DFT results

With r²SCAN, we obtain for Ir3B2 (space group P63/mmc) a shear modulus of 83 GPa and a Young's modulus of 229 GPa. Calculations on monoclinic Th(AsO4)Cl (space group #12) with r²SCAN yield an electronic permittivity by r2SCAN of 3.45. Calculations on MgCN2 (space group P63/mmc) with r²SCAN yield a magnetic moment of 0.00 μB per atom. With r²SCAN, we obtain for rhombohedral Ta6W2Ir (space group #148) a magnetic moment of 0.00 μB per atom. Calculations on VTeSe (space group P21/m) with r²SCAN (remark: the magnetic order is undecided) yield a largest atomic moment of 1.47 μB, a magnetisation of 0.00 T, a size of the spin polarisation at Fermi level of 0.0 % and a lead of parallel spins over the best other order of -2 meV per magnetic atom. With HSE, we obtain for orthorhombic MgBe2Se3 (space group #36) a calculated band gap of 3.97 eV. Calculations on rhombohedral Zr2Cu5 (space group #166) with r²SCAN yield a volume of 15.0 Å³ per atom. With HSE, we obtain for NaSCN (space group Pnma) a calculated band gap of 5.34 eV.